First-principles data

TASK on r²SCAN geometries predicts that heavily doped β-Ga2O3 (C2/m) in which Ce occupies 1.67% of the Ga positions (N_Ce = 6.3×10²⁰ cm⁻³) (charge-neutral periodic doping, site bonded to 6 oxygen atoms, cell fixed to the undoped r2SCAN lattice, no spin-orbit interaction) (remark: not checked against measurements; dopant states pin the Fermi level, so the carrier count is an estimate) has a band velocity relative to the undoped band's (corrected for the array's band folding, conduction band, at the level that 0.5 electrons per dopant would reach) of 0.99, a spectral weight kept by the unfolded band (conduction band, at the level that 0.5 electrons per dopant would reach) of 95 %, a share of the band on Ce (conduction band, at the level that 0.5 electrons per dopant would reach) of 0.8 % and a share of the band on the replaced atom before doping (conduction band, at the level that 0.5 electrons per dopant would reach) of 1.0 %.

optB88-vdW//rev-vdW-DF2 predicts that the dissociation of adsorbed SiH3CH3 into adsorbed CH3 and SiH3 on the Si-terminated TaSi2(10-12) surface precovered with 11.8 silicon atoms per nm² (surface cell area 1.53 nm²) (remark: the same calculation in rev-vdW-DF2 missed its lab check on clean surfaces' barriers; the clean surface's value is doubtful) has a coverage-induced shift of the transition-state energy from its clean-surface value, both relative to the gas phase of 0.70 eV.